Task: estimate the r²SCAN result for ZnO:Mo (P63mc, [Mo] = 1.2×10²¹ cm⁻³, 2.78% of Zn sites) (neutral impurities periodically arranged on sites of 3m symmetry, undoped crystal's r2SCAN cell dimensions, no spin-orbit interaction) (remark: not checked against measurements).
Answer: mean energy of the second-lowest majority-spin Mo d level in the conduction band (above the valence band edge) 3.34 eV, bottom of the second-lowest majority-spin Mo d level in the conduction band (above the valence band edge) 3.13 eV, top of the second-lowest majority-spin Mo d level in the conduction band (above the valence band edge) 3.81 eV, filling of the second-lowest majority-spin Mo d level in the conduction band 0.0 % and share on Mo of the second-lowest majority-spin Mo d level in the conduction band 56 %